First-principles data

DFT-PBEsol predicts that Cs2F6Nb [#164] (remark: doubtful) has an avg. NN distance rNN of 2.230 Å and a ⟨d⟩ from the Nb site to its 6 NNs of 1.982 Å.

DFT-PBEsol gives CdCl6Cs2Sn [#123] a cell volume per atom of 31 Å^3/atom.